First-principles data

VMoS2Te2 (Cm) / r²SCAN+D3(BJ) / magnetic moment 0.16 μB/atom
Rh2ZnIn5(001) slab (P42/m), film thickness 3.6 Å / DFT (PBEsol) / E_vac − E_F 3.99 eV
SrMgHfPt2 (I-4m2) / HSE06 hybrid DFT / calculated energy band gap 0.00 eV
ordered Y3CuSnSe0.5S6.5 (P3) / r2SCAN meta-GGA / calculated largest E_g near the Fermi energy 1.867 eV / calculated gap between the highest occupied and lowest unoccupied levels 1.867 eV